{"formula": "zirconium monotelluride (ZrTe)", "sg": "P-6m2", "xc": "r2SCAN+rVV10", "volumetric mass density [g/cm³]": 7.57, "E_compound − E_competing phases [meV per atom]": -52, "E_coh [eV/atom]": 5.32, "N(E_F) [per eV per atom]": 0.12}
{"formula": "Cs3TaSe4", "sg": "Pnma", "xc": "r2SCAN+rVV10", "volumetric mass density [g/cm³]": 4.79, "E_compound − E_competing phases [meV per atom]": -175, "E_coh [eV/atom]": 4.09}
{"formula": "RbGaF4", "sg": "Pmmn", "xc": "r²SCAN", "volumetric mass density [g/cm³]": 4.37, "E_compound − E_competing phases [meV per atom]": -19, "E_coh [eV/atom]": 4.21}
{"formula": "LiCuNb2S4", "sg": "R-3m", "xc": "r²SCAN", "volumetric mass density [g/cm³]": 5.08, "E_coh [eV/atom]": 4.94}
{"formula": "Sr2ZnF6", "sg": "C2/c", "xc": "r²SCAN", "volumetric mass density [g/cm³]": 4.20, "E_compound − E_competing phases [meV per atom]": 64, "E_coh [eV/atom]": 4.77}
{"formula": "fluorite-type magnesium difluoride", "xc": "r²SCAN", "volumetric mass density [g/cm³]": 3.47, "E_coh [eV/atom]": 4.84, "expt.": "MgF2 (P42/mnm): cohesive energy = 4.91 eV per atom (heats of formation); MgF2 (sellaite, P42/mnm): density = 3.18 g/cm³"}
{"formula": "RbRh2As2", "sg": "I4/mmm", "xc": "r2SCAN+rVV10", "volumetric mass density [g/cm³]": 6.63, "E_coh [eV/atom]": 4.41, "N(E_F) [per eV per atom]": 0.29}
{"formula": "NiPdBi2", "sg": "Pmma", "xc": "r²SCAN", "volumetric mass density [g/cm³]": 11.55, "E_compound − E_competing phases [meV per atom]": 34, "E_coh [eV/atom]": 3.46, "N(E_F) [per eV per atom]": 0.48}
{"formula": "AgTe3", "sg": "Im-3m", "xc": "r²SCAN", "volumetric mass density [g/cm³]": 7.13, "E_compound − E_competing phases [meV per atom]": 27, "E_coh [eV/atom]": 2.43, "N(E_F) [per eV per atom]": 0.64}
{"formula": "CaScGe2", "sg": "P21/m", "xc": "r²SCAN", "volumetric mass density [g/cm³]": 4.44, "E_compound − E_competing phases [meV per atom]": 56, "E_coh [eV/atom]": 4.24, "N(E_F) [per eV per atom]": 0.52}
{"formula": "HfOs2", "sg": "P63/mmc", "xc": "r²SCAN", "volumetric mass density [g/cm³]": 18.74, "E_compound − E_competing phases [meV per atom]": 87, "E_coh [eV/atom]": 7.96, "N(E_F) [per eV per atom]": 0.85}
{"formula": "Ir2GaBi2", "sg": "P-3m1", "xc": "r²SCAN", "volumetric mass density [g/cm³]": 12.40, "E_compound − E_competing phases [meV per atom]": 148, "E_coh [eV/atom]": 4.39, "N(E_F) [per eV per atom]": 0.75}
{"formula": "ZrTaS4", "sg": "P2/m", "xc": "r2SCAN+rVV10", "volumetric mass density [g/cm³]": 5.29, "E_compound − E_competing phases [meV per atom]": 42, "E_coh [eV/atom]": 5.90, "N(E_F) [per eV per atom]": 0.36}
{"formula": "Cu2IBr", "sg": "P4/nmm", "xc": "r2SCAN+D4", "volumetric mass density [g/cm³]": 5.76, "E_compound − E_competing phases [meV per atom]": 50}
{"formula": "BaAcAl6", "sg": "P4/nmm", "xc": "r²SCAN", "volumetric mass density [g/cm³]": 4.41, "E_compound − E_competing phases [meV per atom]": 36, "E_coh [eV/atom]": 3.70, "N(E_F) [per eV per atom]": 0.31}
{"formula": "SrTbAl4", "sg": "R-3m", "xc": "BEEF-vdW", "volumetric mass density [g/cm³]": 4.52, "N(E_F) [per eV per atom]": 0.45}